First-principles data

Task: estimate the r²SCAN result for Fe2Co3Al in I4/mmm.
Answer: formation energy -0.3 eV/atom

Task: estimate the HSE06+D3 result for BaBiO2I in Cmcm.
Answer: calculated least direct gap 4.31 eV, density 7.03 g/cm³ and energy above competing phases -89 meV/atom

Q: What does r2SCAN, for the best-conducting or the mean polarisation give for AcNb2O6 in P4/mmm?
A: The energy of the lowest plasmon for the best-conducting or the mean polarisation is 1.60 eV.

Task: estimate the r²SCAN result for Sc12C5S7 in P-31m (spin-orbit: if heavy).
Answer: phonon-limited resistivity at 300 K along the best direction in r2SCAN, with any correction for spin-orbit coupling 22.48 μΩ cm, ratio of the highest to the lowest resistivity by direction in r2SCAN, with any correction for spin-orbit coupling 4.75, phonon-limited resistivity at 77 K by Ziman's formula in r2SCAN, with any correction for spin-orbit coupling 2.00 μΩ cm, rise of the phonon-limited resistivity with temperature at 300 K 0.451 % per K, Drude lifetime of the electrons at 300 K in r2SCAN, with any correction for spin-orbit coupling 22.8 fs and plasma energy in r2SCAN, with any correction for spin-orbit coupling 2.65 eV

Task: estimate the r²SCAN result for a MgZnB24C4(010) slab in Imm2 (remark: may be polar).
Answer: surface energy 2.2 J/m2

Task: estimate the r2SCANh result for ScInO3 in R3c.
Answer: calculated least direct gap 4.38 eV, density 5.69 g/cm³ and energy above competing phases 46 meV/atom

Q: What does ensemble Monte Carlo (on r2SCAN's valleys corrected by HSE06) give for Cd5P2I4 in C222 (bands: hse06, direction: fastest, kelvin: 300, field: 100, length: 50)?
A: The mean velocity of electrons over their first 50 nm at 100 kV/cm is 2.02 10⁷ cm/s and the electron mobility along the field by Monte Carlo is 330 cm²/(V s).

Task: estimate the r2SCAN+U result for CaCrTi(PO4)3 in R3c.
Answer: free path beyond which half of the heat is carried at 300 K by the Boltzmann equation in r2SCAN+U 4.9 nm and share of the heat-carrying phonons' scattering that is by four-phonon collisions at 300 K by the Boltzmann equation in r2SCAN+U 26.6 %

Q: What does r2SCAN+U give for MgFeV4O12 in C2/c?
A: The formation energy is -2.4 eV/atom.

Q: What does HSE06 give for InGa3N4 in P63mc?
A: The volume is 12 Å³/atom.

Task: estimate the HSE06, as a correction to r2SCAN result for the (010) surface of MoO3 (molybdenum trioxide) in Ama2.
Answer: ionisation energy by HSE06 9.47 eV and electron affinity by HSE06 6.73 eV
In experiments on MoO3 (Pnma), the ionisation energy is 9.5 eV and the electron affinity is 6.4 eV.

Task: estimate the r²SCAN result for Ti2AlN in P63/mmc.
Answer: formation energy -1.3 eV/atom